DFT results

Ra₃Sr₃S₅O (Cm) / DFT-LDA (remark: doubtful: it includes the strain energy of another functional's geometry) / mixing enthalpy with respect to R3̄m RaSrS₂ and R3̄m RaSrO₂ 58.69 meV per atom